First-principles data

With HSE06, we obtain for a sheet of Hf4Te7Se (remark: doubtful: it includes the strain energy of another functional's geometry) an alloy formation energy referenced to the corresponding HfSe2 and HfTe2 sheets of -0.864 meV/atom.
With CHGNet 0.3.0 (machine-learned potential), we obtain for a sheet of HfTeSe (remark: doubtful: the cell and its end members may not have kept one structure) an alloy formation energy referenced to the corresponding HfSe2 and HfTe2 sheets of -0.016 meV/atom.